- In2PSb (P3m1): DFT-r2SCAN lattice parameter a 4.391 angstrom, lattice constant c 7.259 angstrom
- TiBr2I (Ama2), V_Ti× center, 32-atom host supercell: rVV10 (remark: doubtful) net spin magnetization integrated over the cell 0.539 μB
- HgZnS2 (Pmc21), Cd_Hg center, 12.5% Cd substitution: DFT-HSE06 lattice parameter a 3.979 angstrom, unit cell dimension b 6.962 angstrom, lattice constant c 6.566 angstrom, doped-site bond distance d_avg, averaged over the 4 nearest neighbours 2.539 angstrom, lattice volume change on a per-atom basis -0.097 %
- (110)-oriented CoNiCuAl3 surface (P4mm), 4.1-Å-thick slab: MACE-MPA-0 (machine-learned potential) γ_surf 1.6 J m⁻²
- (100)-oriented BaAg2In2 surface (P4/nmm), 7.2-Å-thick slab: DFT-HSE06 (remark: doubtful: the cells may differ in a second way, such as a distortion that only some of them made, so their differences needn't come from the stated change) work function φ 3.2 eV
- TaW4Mo5 (P4/mmm): DFT-HSE06 calculated energy gap 0.0 eV
- Ba2ZnS3 (Pnma), neutral Ba vacancy (10-fold site), 48-atom cell: DFT-PBEsol (remark: doubtful: the moment doesn't fit the electron count, so bands are partly filled on this k-mesh) net spin magnetization integrated over the cell 1.136 μB, largest local spin magnetic moment μ_spin 0.086 μB
- L12 Fe3Pt, Ni_Pt center, site fraction 1/8: r²SCAN+rVV10 ΔE_sub 0.8 eV
- HfSi2C3 (P3m1), Ta substituting for Si (site 3 of 4), 1 in 16: PET-OMat-S (machine-learned potential) ΔE_sub 1.0 eV
- Pd5Te (C2/m), (010) surface, 11.9 Å film: DFT-PBEsol γ_surf 1.7 J m⁻²
- Fr2ThI6 (P-3m1): DFT-HSE06 calculated energy gap 4.1 eV
- In2SbSe (P4/mmm), Sn_In center (next to 2 Sb and 4 Se), site fraction 1/16: r²SCAN+SOC electronic DOS in a window of about ±0.4 eV centered on the Fermi energy 0.307 states/eV per atom